MoAg (space group P-6m2) by EAM (force field) → mean atomic volume 17.4 Å^3/atom
FePtNi6 (space group Fm-3m), ε_biax = +1% in the (111) plane by MACE-MPA-0 (machine-learned potential) → mean atomic volume 11.9 Å^3/atom
InBNSb (space group Cm), at 1 GPa by LDA → mean atomic volume 17.1 Å^3/atom
Si8CGe7 (space group Amm2), -2% uniaxial strain along [100] by PBEsol → mean atomic volume 19.5 Å^3/atom